Computed values

When MgSc4AgZn2 (R-3m) is calculated with PBEsol, the formation energy is -0.26 eV/atom.
We ran PET-MAD-S 1.6 (machine-learned potential) on In2PSb (Ima2) and found that its formation energy is -0.25 eV/atom.
When BaZn2Al2Ga3 (Cm) is calculated with r²SCAN+SOC (remark: doubtful: it includes the strain energy of another functional's geometry), the formation energy is -0.22 eV/atom.
We ran rVV10 on ordered ZnTe0.375Se0.625 (Cm) and found that its formation energy is -0.45 eV/atom.
We ran r²SCAN+D3(BJ) on SnAsSe3 (P63mc) and found that its formation energy is -0.23 eV/atom.
When CrIrNi (P21/m) is calculated with PET-OMat-S (machine-learned potential), the formation energy is -0.15 eV/atom.
When In2GaAlS6 (C2/c) is calculated with PBEsol, the formation energy is -0.70 eV/atom.
We ran MS-PBEl on Y2PTe (R3m) (remark: doubtful: it includes the strain energy of another functional's geometry) and found that its formation energy is -1.62 eV/atom.
When Ba3Sr5S8 (Amm2) is calculated with LDA (remark: doubtful: it includes the strain energy of another functional's geometry), the formation energy is -2.16 eV/atom.
When Sr3Ca4Zn (P4/mmm) is calculated with LDA (remark: doubtful: it includes the strain energy of another functional's geometry), the formation energy is 0.04 eV/atom.
When ordered YAs0.75Sb0.25 (Cmmm) is calculated with HSE06 (remark: doubtful: it includes the strain energy of another functional's geometry), the formation energy is -1.69 eV/atom.
We ran LDA on K2Al2SeS3 (P1) (remark: doubtful: it includes the strain energy of another functional's geometry) and found that its formation energy is -1.30 eV/atom.
We ran HSE06 on Ga3Al3N5Sb (P3m1) (remark: doubtful: it includes the strain energy of another functional's geometry) and found that its formation energy is -0.89 eV/atom.
We ran r²SCAN on Mg2Ni3In (P63/mmc) and found that its formation energy is -0.16 eV/atom.
We ran MACE-MPA-0 (machine-learned potential) on TaWS4 (Pmmn) (remark: doubtful: it includes the strain energy of another functional's geometry) and found that its formation energy is -0.92 eV/atom.
We ran r²SCAN on AlIn2Sb3 (Imm2) (remark: doubtful: it includes the strain energy of another functional's geometry) and found that its formation energy is 0.01 eV/atom.
We ran PET-OMAD-S+D3(BJ) (machine-learned potential) on a sheet of SiSTe (P21/c) (1 layer) and found that its formation energy is -0.24 eV/atom.
We ran PBEsol on RhCo4Pt3 (C2/m) and found that its formation energy is 0.00 eV/atom.
We ran PBEsol on Fe4Pt5Pd (P4/mmm) and found that its formation energy is -0.19 eV/atom.
When Pb3ZnSTe2Se (Pm) is calculated with LDA, the formation energy is -0.39 eV/atom.
When TiTaNbMo6 (Fmm2) is calculated with HSE06 (remark: doubtful: it includes the strain energy of another functional's geometry), the formation energy is -0.07 eV/atom.
When Y3C2 (R-3m) is calculated with PBEsol, the formation energy is -0.32 eV/atom.
When Ni3RhAg2Cu6 (I4mm) is calculated with HSE06 (remark: doubtful: it includes the strain energy of another functional's geometry), the formation energy is 0.07 eV/atom.
We ran MACE-MPA-0+D3(BJ) (machine-learned potential) on Li4Nb4SO7 (Cm) and found that its formation energy is -2.28 eV/atom.